First-principles data

near-interface carbon interstitial in SiO2/4H-SiC(11-20), in SiO2 (amorphous), d = 2.5 Å from interface 2, bonded neighbours 2 O + 1 Si and 2 O + 1 Si in charge states +2 and -2, respectively by HSE06 (remark: one site in one model; shallow levels aren't counted; includes a wider rearrangement of the stack; its rebonding leaves an atom further out short of a bond; the defect moves or rebonds away from this site) -> stable charge with the Fermi level at the VBM of 4H-SiC 1 e, stable charge with the Fermi level at the CBM of 4H-SiC -2 e